{"compound": "cubic Y2O3", "space_group": "Ia-3", "system": "Cu dopant on an Y site (Cu_Y), 6-fold O-coordinated Y site, mean distance 2.28 Å, total magnetic moment 1 μB for q = +1 and 2 μB for q = 0, metastable configuration for q = 0", "method": "HISS", "remark": "the host also self-traps holes; such barriers missed their lab check, and real ones can be far lower", "Eb (Marcus), hole capture, q = 0 [eV]": 0.00}
{"compound": "β-Si3N4", "system": "vacancy-O pair (V_N–O_N), at N sites with 3 Si neighbors (average 1.73 Å) and 3 Si neighbors (average 1.74 Å), spin moment 0 μB in the 0 charge state and 1 μB in the -1 charge state, with the 0 charge state in a metastable structure", "method": "r²SCAN", "remark": "such barriers missed their lab check, and real ones can be far lower", "ΔEb for e⁻ capture (Marcus), initial charge state 0 [eV]": 0.40, "classical hole capture barrier at charge -1 from the configuration coordinate diagram [eV]": 1.23, "Eb (Marcus), hole capture, q = -1 [eV]": 0.54}
{"compound": "alpha-Ge", "system": "P-As pair (P_Ge–As_Ge), total spin moment of 0 μB in the +2 charge state and 1 μB in the +1 charge state", "method": "DD-r2SCAN", "remark": "the pair isn't bound at some charges; from an extrapolated curve; such barriers missed their lab check, and real ones can be far lower", "ΔEb for e⁻ capture (Marcus), initial charge state +2 [eV]": 0.10, "Eb (Marcus), hole capture, q = +1 [eV]": 0.02}
{"compound": "4H-SiC", "space_group": "P63mc", "system": "B dopant on a Si site (B_Si), h configuration on the Si sublattice, M(q = 0) = 1 μ_B, M(q = -1) = 0 μ_B", "method": "HISS", "remark": "the carrier changes its orbital on the way; from an extrapolated curve; such barriers missed their lab check, and real ones can be far lower", "ΔEb for e⁻ capture (Marcus), initial charge state 0 [eV]": 0.68, "Eb (Marcus), hole capture, q = -1 [eV]": 0.06}
{"compound": "monoclinic ZrO2", "space_group": "P21/c", "system": "O self-interstitial (O_i), total spin moment of 1 μB in the -1 charge state and 0 μB in the -2 charge state", "method": "DD-r2SCAN", "remark": "one charge is never the lowest (negative U); the host also self-traps holes; such barriers missed their lab check, and real ones can be far lower", "Eb (Marcus), hole capture, q = -2 [eV]": 0.07}
{"compound": "diamond cubic Si", "space_group": "Fd-3m", "system": "B on Si's site next to Ga on Si's site, net spin 0 μB at charge 0 and 1 μB at charge -1", "method": "HISS", "remark": "the spin is unsure; other motions may carry the capture; such barriers missed their lab check, and real ones can be far lower", "ΔEb for e⁻ capture (Marcus), initial charge state 0 [eV]": 0.19}
{"compound": "hexagonal La2O3", "space_group": "P-3m1", "system": "C dopant on an O site (C_O), spin state with total moment 0 μB for defect charge +6 and 1 μB for defect charge +5, metastable form of the defect at charge +6", "method": "r²SCAN", "remark": "one charge is never the lowest (negative U); an unsure charge correction; other motions may carry the capture; such barriers missed their lab check, and real ones can be far lower", "ΔEb for e⁻ capture (Marcus), initial charge state +6 [eV]": 0.03}
{"compound": "zinc-blende CdTe", "space_group": "F-43m", "system": "Pb dopant on a Cd site (Pb_Cd), total spin moment of 0 μB in the +2 charge state and 1 μB in the +1 charge state", "method": "HSE06", "remark": "such barriers missed their lab check, and real ones can be far lower", "ΔEb for e⁻ capture (Marcus), initial charge state +2 [eV]": 1.31, "classical hole capture barrier at charge +1 from the configuration coordinate diagram [eV]": 0.04, "Eb (Marcus), hole capture, q = +1 [eV]": 0.04}